r²SCAN predicts that C on S's site next to Se on S's site in 2H-MoS2 (space group P63/mmc) (2H polytype, at the measured lattice, charge 0, atom: Se with 3 Mo at 2.55 Å, 1 C at 2.63 Å and 6 S at 3.22 Å, part of the defect) has a ground-state Bader charge of Se of -0.34 e.

r²SCAN gives Zn-site Pb in zinc-blende ZnSe (space group No. 216) (q = +2) an avg. Bader charge (4 Se sites, 2.7 Å from defect center) of -0.66 e and an avg. Bader charge (11 Zn sites, 4.1 Å from defect center) of 0.80 e.